W(NtBu)2(NMe2)2 adsorbed on amorphous Al2O3 with 7.2 OH per nm², adsorbed without dissociation, 0.45/nm²; r2SCAN+rVV10 (remark: one small patch, and a learned potential made the glass; the surface is metastable, as it has a lower form; at best metastable, as a reacted form is lower in r2SCAN+rVV10); shortest bond length between an W atom of the adsorbate and an O atom of the surface 2.39 Å; shortest bond length between an N atom of the adsorbate and an Al atom of the surface 1.98 Å; closest H···N hydrogen-bonding contact, surface O-H as donor 2.13 Å; largest Δr(W–N) upon adsorption 0.252 Å; largest Δr(C–N) upon adsorption 0.034 Å; largest Δr(C–H) upon adsorption -0.012 Å
adsorbed WCl5 on CH3-terminated amorphous SiO2, with 4.1 CH3 per nm² bonded to surface Si, adsorbed without dissociation, 0.69/nm²; r2SCAN+rVV10 (remark: one small patch, and a learned potential made the glass); shortest bond length between an W atom of the adsorbate and an O atom of the surface 2.45 Å; largest Δr(W–Cl) upon adsorption 0.038 Å
W(NtBu)2(NMe2)2 adsorbed on Mo(110), with half a layer of O in threefold hollows (2×1), adsorbed without dissociation, 0.55/nm²; vdW-DF2; shortest bond length between an W atom of the adsorbate and an O atom of the surface 2.31 Å
WF6 adsorbed on W(110), with half a layer of O in threefold hollows (2×1), coverage 0.88 per nm², intact; vdW-DF2; shortest bond length between an W atom of the adsorbate and an O atom of the surface 2.09 Å
WF6 adsorbed on Si0.5Ge0.5(100), with OH on each dimer's Si and H on its Ge, on alternate sides of the row, coverage 0.82 per nm², intact; r2SCAN+rVV10 (remark: one random arrangement of the alloy); shortest bond length between an W atom of the adsorbate and an O atom of the surface 2.21 Å; closest H···F hydrogen-bonding contact, surface O-H as donor 2.02 Å; largest Δr(W–F) upon adsorption 0.046 Å